Simulation summary

## CaAl2La [#225]
HSE06 results
bulk modulus: 46 GPa

## ZnSc2HfO6 [#148]
r2SCAN results
volume: 12 Å³ per atom

## HfTeS4 [#12]
HSE06+D3(BJ) results
highest zone-centre vibration of the computed cell: 337.9 cm⁻¹

## Sr2TaNbF14 [Pm], -1.5% biaxial strain in the (001) plane
r2SCANh results
computed band gap: 6.5 eV

## eta-AuSn4 [#68], -1.5% uniaxial deformation along [100]
PBEsol results
remark: doubtful
energy relative to the unstrained cell: 1.066 meV/atom

## BiTeF [#186], biaxial ε∥ = +1%, (0001) plane
PBEsol results
energy relative to the unstrained cell: 1.217 meV/atom
mean in-plane stress, positive in tension: 0.720 GPa

## Ti3NbCN3 [P4/mmm]
PBEsol results
density of states within about 0.2 eV of the Fermi level: 0.384 states/eV per atom
shear modulus (Hill average): 205.2 GPa
Young's modulus (Hill average): 502.6 GPa
elastic constant C11: 676.8 GPa
elastic constant C12: 115.8 GPa
elastic constant C13: 121.7 GPa

## wurtzite beryllium oxide
WC results
energy relative to the zinc blende structure: -7.10 meV/atom

## RhIn2 [#140]
SevenNet-0 (machine-learned potential) results
remark: without LO-TO splitting
top optical phonon: 205 cm⁻¹

## ordered Mg0.5Cd0.25Zn0.25Se [#8]
SevenNet-0 (machine-learned potential) results
volume: 27 Å³ per atom

## Cs2PbCl2Br2 [#139]
SevenNet-0 (machine-learned potential) results
lowest optical phonon at the zone centre (negative if imaginary): 20.84 cm⁻¹

## H3SBr [#160], ε = +3% along [1-100], all other strain components zero
rVV10 results
computed band gap: 4.1 eV